First-principles data

1. amorphous In-Ga-Zn-O (In:Ga:Zn = 2:1:1), O atom (neighbours Ga at 1.92 Å (which has 5 O), In at 2.02 Å (5 O), In at 2.03 Å (6 O); 3.75 Å from the defect) at an O vacancy (charge 0; the missing O was bonded to 2 In, 1 Ga and 1 Zn; nearest metals Zn at 1.4 Å, In at 2.3 Å, In at 2.4 Å, Ga at 2.4 Å and Zn at 3.5 Å): r²SCAN with a full core hole (remark: such values missed their lab check; a learned potential made the glass; it may ionize in a larger cell) change in oxygen K-edge X-ray absorption onset energy from that of the same atom without the defect -0.37 eV, O K-edge XAS centroid shift vs. the same atom in the defect-free structure 0.42 eV
2. amorphous In-Zn oxide (In:Zn = 1:1), O atom (of those within 4 Å) whose 1s level changes most at an O vacancy (charge +2): r²SCAN with half a core hole (remark: such values missed their lab check; a learned potential made the glass; some sites aren't minima in HSE06; some sites include a lasting rearrangement of the glass) mean change in the oxygen K-edge X-ray absorption onset energy of the same atom on introducing the defect (16 sites) -0.25 eV, lowest value over 16 sites of the oxygen K-edge X-ray absorption onset shift, referenced to the same atom without the defect -0.95 eV, defect-induced shift of the O K-edge XAS onset for the same atom (highest of 16 sites) 0.38 eV, 1σ scatter of the energy shift of the O K-edge XAS onset over 16 sites 0.35 eV, avg. O K-edge XAS ΔE_onset (6 sites bonded to 2 In + 2 Zn, ref. same atom without defect) -0.25 eV, avg. O K-edge XAS ΔE_onset (4 sites bonded to 3 In + 1 Zn, ref. same atom without defect) -0.11 eV
3. InGaZnO₄ (amorphous, quench rate = 270 K/ps), O atom (neighbours Zn at 1.88 Å (which has 4 O), Zn at 1.92 Å (4 O), Zn at 1.98 Å (4 O), Zn at 2.14 Å (5 O); 3.51 Å from the defect) at an O vacancy (charge 0; the missing O was bonded to 1 In, 1 Ga and 2 Zn; nearest metals Zn at 1.7 Å, Zn at 1.7 Å, Ga at 1.7 Å, In at 2.4 Å and In at 3.4 Å): LAK with a full core hole on r²SCAN geometries (remark: such values missed their lab check; a learned potential made the glass; includes a lasting rearrangement of the glass) change in oxygen K-edge X-ray absorption onset energy from that of the same atom without the defect -0.29 eV, O K-edge XAS centroid shift vs. the same atom in the defect-free structure 0.14 eV
4. amorphous In-Ga-Zn-O (In:Ga:Zn = 4:1:1), O atom (of a hydroxyl; neighbours In at 2.12 Å (which has 5 O), In at 2.21 Å (6 O), Zn at 2.36 Å (5 O); H at 0.984 Å; 0.98 Å from the defect) at interstitial H (charge +1; as a hydroxyl; nearest metals Ga at 2.5 Å, In at 2.5 Å, In at 2.5 Å, Zn at 2.7 Å and In at 3.3 Å): r²SCAN with a full core hole (remark: such values missed their lab check; a learned potential made the glass) change in oxygen K-edge X-ray absorption onset energy from that of the same atom without the defect 1.93 eV, O K-edge XAS centroid shift vs. the same atom in the defect-free structure 0.93 eV
5. amorphous In-Ga-Zn-O (In:Ga:Zn = 3:1:1), O atom (of a hydroxyl; neighbours Ga at 1.94 Å (which has 4 O), Zn at 2.06 Å (4 O); H at 0.972 Å; 0.97 Å from the defect) at interstitial H (charge +1; as a hydroxyl; nearest metals Ga at 2.4 Å, Zn at 2.7 Å, Zn at 2.8 Å, Zn at 2.9 Å and Ga at 3.0 Å): r²SCAN with a full core hole (remark: such values missed their lab check; a learned potential made the glass) change in oxygen K-edge X-ray absorption onset energy from that of the same atom without the defect 1.72 eV, O K-edge XAS centroid shift vs. the same atom in the defect-free structure 0.93 eV
6. amorphous In-Ga-Zn-O (In:Ga:Zn = 10:1:1), O atom (of a hydroxyl; neighbours In at 2.29 Å (which has 6 O), In at 2.34 Å (6 O), In at 2.43 Å (6 O); H at 0.974 Å; 0.97 Å from the defect) at interstitial H (charge +1; as a hydroxyl; nearest metals In at 2.6 Å, In at 2.7 Å, In at 2.7 Å, Ga at 2.9 Å and In at 3.0 Å): LAK with a full core hole on r²SCAN geometries (remark: such values missed their lab check; a learned potential made the glass) change in oxygen K-edge X-ray absorption onset energy from that of the same atom without the defect 2.24 eV, O K-edge XAS centroid shift vs. the same atom in the defect-free structure 0.72 eV
7. amorphous In-Ga-Zn-O (In:Ga:Zn = 5:1:3), O atom (of a hydroxyl; neighbours In at 2.09 Å (which has 6 O), In at 2.15 Å (6 O); H at 1.002 Å; 1.0 Å from the defect) at interstitial H (charge +1; as a hydroxyl; nearest metals In at 2.5 Å, In at 2.5 Å, In at 3.0 Å, In at 3.0 Å and In at 3.0 Å): r²SCAN with a full core hole (remark: such values missed their lab check; a learned potential made the glass) change in oxygen K-edge X-ray absorption onset energy from that of the same atom without the defect 1.64 eV, O K-edge XAS centroid shift vs. the same atom in the defect-free structure 1.26 eV
8. amorphous In-Ga-Zn oxide (In:Ga:Zn = 1:2:1), O atom (neighbours Ga at 1.96 Å (which has 5 O), In at 2.07 Å (5 O), In at 2.12 Å (6 O); 3.97 Å from the defect) at an O vacancy (charge 0; the missing O was bonded to 2 Ga and 1 Zn; nearest metals Zn at 1.6 Å, Ga at 1.6 Å, Ga at 1.6 Å, Ga at 3.1 Å and Ga at 3.3 Å): r²SCAN with a full core hole (remark: such values missed their lab check; a learned potential made the glass) change in oxygen K-edge X-ray absorption onset energy from that of the same atom without the defect -0.76 eV, O K-edge XAS centroid shift vs. the same atom in the defect-free structure -0.17 eV
9. amorphous In-Ga-Zn-O (In:Ga:Zn = 2:1:2), O atom (neighbours Ga at 1.79 Å (which has 4 O), Ga at 1.88 Å (3 O), Zn at 2.03 Å (6 O); 2.68 Å from the defect) at an O vacancy (charge 0; the missing O was bonded to 1 In and 2 Ga; nearest metals Ga at 1.2 Å, In at 1.9 Å, Ga at 2.1 Å, Ga at 3.3 Å and Zn at 3.4 Å): r²SCAN with a full core hole (remark: such values missed their lab check; a learned potential made the glass; it may ionize in a larger cell) change in oxygen K-edge X-ray absorption onset energy from that of the same atom without the defect -0.57 eV, O K-edge XAS centroid shift vs. the same atom in the defect-free structure 0.06 eV
10. amorphous In-Zn-O with In:Zn = 1:3, O atom (of a hydroxyl; neighbours Zn at 1.98 Å (which has 4 O), Zn at 2.05 Å (4 O), Zn at 2.21 Å (4 O); H at 0.969 Å; 0.97 Å from the defect) at interstitial H (charge +1; as a hydroxyl; nearest metals Zn at 2.4 Å, Zn at 2.4 Å, Zn at 2.5 Å, Zn at 2.9 Å and Zn at 2.9 Å): r²SCAN with a full core hole (remark: such values missed their lab check; a learned potential made the glass) change in oxygen K-edge X-ray absorption onset energy from that of the same atom without the defect 1.84 eV, O K-edge XAS centroid shift vs. the same atom in the defect-free structure 0.44 eV
11. amorphous In-Ga-Zn oxide (In:Ga:Zn = 5:1:6), O atom (neighbours Ga at 1.91 Å (which has 4 O), Zn at 2.01 Å (4 O), In at 2.26 Å (5 O), In at 2.28 Å (5 O); 2.14 Å from the defect) at an O vacancy (charge +2; the missing O was bonded to 1 In, 1 Ga and 2 Zn; nearest metals Zn at 2.0 Å, Ga at 2.1 Å, In at 2.3 Å, Zn at 2.8 Å and Zn at 3.0 Å): LAK with a full core hole on r²SCAN geometries (remark: such values missed their lab check; a learned potential made the glass) change in oxygen K-edge X-ray absorption onset energy from that of the same atom without the defect -0.22 eV, O K-edge XAS centroid shift vs. the same atom in the defect-free structure -0.03 eV
12. amorphous Ga2O3, O atom (neighbours Ga at 1.84 Å (which has 4 O), Ga at 1.90 Å (5 O), Ga at 1.91 Å (3 O); 3.06 Å from the defect) at an O vacancy (charge 0; the missing O was bonded to 3 Ga; nearest metals Ga at 1.5 Å, Ga at 1.7 Å, Ga at 2.2 Å, Ga at 3.3 Å and Ga at 3.5 Å): LAK with a full core hole on r²SCAN geometries (remark: such values missed their lab check; a learned potential made the glass) change in oxygen K-edge X-ray absorption onset energy from that of the same atom without the defect -0.53 eV, O K-edge XAS centroid shift vs. the same atom in the defect-free structure 0.10 eV